1T-VTe2 (P-3m1), spins ferromagnetic / DFT-LDA / net moment: 0.0 μB/atom
Sc3S (Cmcm) / r2SCAN-L / calculated band gap: 0.0 eV
tetragonal copper indium gallium sulfide (Cu2InGaS4) (I-42m, #121), under an applied pressure of 3 GPa / HSEsol / calculated band gap: 1.5 eV
In2Hf2O7 (C2/m), on the lattice of Ga2Hf2O7 / DD-RSH-CAM / calculated smallest direct gap: 4.364 eV